Calculated properties

a two-atom system of uncharged F and Au in free space (lowest electronic state found, unrestricted calculation) was studied in scalar-relativistic r2SCAN, where its expectation value of S² (0.6 Å apart) equals 0.00, its expectation value of S² (0.7 Å apart) equals 0.00, its expectation value of S² (0.8 Å apart) equals 0.00, its expectation value of S² (0.9 Å apart) equals 0.00, its expectation value of S² (1 Å apart) equals 0.00 and its expectation value of S² (1.1 Å apart) equals 0.00.

An ordered monolayer of the phosphonic acid C11H26NO3P (R-PO(OH)2 → RPO3H* + ½ H2, R = 11-aminoundecyl) on clean copper (111) surface (5.21 × 10¹⁴ molecules/cm², 2 per cell) was studied in BEEF-vdW on rev-vdW-DF2 geometries (remark: this kind of calculation missed its lab check; such changes were mostly too negative), where its change in work function on coating equals -0.76 eV.

gaseous Bi(NH2) (name: amidobismuth) was studied in ωB97X-D3(BJ), where its harmonic wavenumber (mode 1 of 6 in ascending order) equals 490 cm-1, its harmonic wavenumber (mode 2 of 6 in ascending order) equals 587 cm-1, its harmonic wavenumber (mode 3 of 6 in ascending order) equals 765 cm-1, its harmonic wavenumber (mode 4 of 6 in ascending order) equals 1559 cm-1, its harmonic wavenumber (mode 5 of 6 in ascending order) equals 3547 cm-1 and its harmonic wavenumber (mode 6 of 6 in ascending order) equals 3644 cm-1.

Within r2SCAN, an In atom (bonded to 6 O; 3.77 Å from the defect) at an O vacancy (charge 0; the missing O was bonded to 1 In and 3 Zn; nearest metals Zn at 1.7 Å, In at 1.9 Å, Zn at 2.1 Å, Zn at 2.4 Å and Zn at 3.2 Å) in amorphous In-Zn oxide (In:Zn = 1:3) (remark: such values missed their lab check, which had only other elements; a learned potential made the glass; it may ionize in a larger cell) is found to have a quadrupole coupling C_Q of ¹¹⁵In of -118 MHz and a field-gradient asymmetry η of 0.88.

Within ωB97M(2)//PBE0-D3(BJ), the gas-phase reaction SeH(NH2) → Se + NH3 (remark: not checked against measurements; the products need a change of spin) is found to have an activation enthalpy at 298 K (one step) of 157.6 kJ/mol.

the reaction Ni(CH3N(CH3)CH2C(CH3)O)* → Ni* + CH3N(CH3)CH2C(CH3)O* on Ni-terminated δ-Ni2Si(100) (axes b < a < c) was studied in r2SCAN+rVV10//rev-vdW-DF2 (remark: this method puts whole depositions too far uphill), where its reaction energy (each species adsorbed separately) equals 0.12 eV.

Within transition-state theory on r2SCAN+rVV10, the reaction pyridine → C5H4N* + H* (by C-H scission) on Cu2O(100) with 5.6×10¹⁴ cm⁻² bridging OH (copper native oxide model) (surface cell area 1.43 nm², p = 10 Pa) (remark: this method missed its lab check on sticking probabilities; a by-product's leaving isn't counted; the product can fall back, so it assumes a further step that takes 1 s) is found to have a log10 of the net rate per site in s⁻¹, ignoring competing reactions (150 °C) of -8.8, a log10 of the net rate per site in s⁻¹, ignoring competing reactions (250 °C) of -8.6, a log10 of the net rate per site in s⁻¹, ignoring competing reactions (350 °C) of -9.1 and a log10 of the net rate per site in s⁻¹, ignoring competing reactions (450 °C) of -9.5.

Within HSE06 on r2SCAN geometries, an O atom (bonded to 2 In, 1 Ga and 1 Zn; 3.69 Å from the defect) at an O vacancy holding one H (charge +1; as H on metal; the missing O was bonded to 1 Ga and 3 Zn; nearest metals Ga at 1.8 Å, Zn at 2.1 Å, Zn at 2.3 Å, Zn at 2.8 Å and Zn at 2.9 Å) in amorphous InGaZnO4 (cooled at 270 K/ps) (remark: such values missed their lab check; a learned potential made the glass) is found to have a quadrupole coupling C_Q of ¹⁷O of 3.31 MHz.

Within r2SCAN, wurtzite-structure AlN with 6.25% of its cation sites occupied by B (no applied stress, one SQS realization with cell contents Al45B3N48) is found to have a longitudinal sound speed along c at open circuit of 11.27 km/s.

The reaction SiH2CH3* + H* → SiH2* + CH4(g) (elimination from an adsorbed fragment; the group's CH3 leaves with the other site's H) at neighbouring atoms of two dimers in one row (Ge-SiH2CH3 and Ge-H) on otherwise H-covered Si(001) with a (2×1) reconstruction (2.36 nm² slab cell) was studied in ωB97M-V//r2SCAN+rVV10 (remark: not checked against measurements; the path's product lies well above the lowest), where its reverse barrier (from the adsorbed products) equals 0.62 eV.

Within r2SCAN, an O atom (bonded to 2 In, 1 Ga and 1 Zn; 3.50 Å from the defect) at an O vacancy holding two H (charge +2; as one H on metal and a hydroxyl; the missing O was bonded to 1 In, 1 Ga and 1 Zn; nearest metals Ga at 1.8 Å, Zn at 2.1 Å, In at 2.1 Å, Ga at 3.0 Å and Zn at 3.6 Å) in a-In–Ga–Zn–O with cation ratio In:Ga:Zn = 2:1:1 (remark: such values missed their lab check; a learned potential made the glass; includes a lasting rearrangement of the glass) is found to have a quadrupole coupling C_Q of ¹⁷O of 2.58 MHz and a field-gradient asymmetry η of 0.65.

Within PBEsol ΔSCF on r2SCAN+rVV10 geometries, a surface Mo atom (bonded to 10 Mo, and to Br of the adsorbate; level with the adsorbate-free surface's top heavy atom; one of 3 alike) beside reacted HBr (split into Br (on Mo) and H (on Mo)) on bare Mo(110) (coverage 0.89 per nm²) (remark: other products may be lower) is found to have a core-level Mo 3d5/2 binding energy (from the Fermi level, calibrated to one measured line) of 227.71 eV and a core-level Mo 3d5/2 binding-energy shift (relative to the substrate's own line) of -0.18 eV.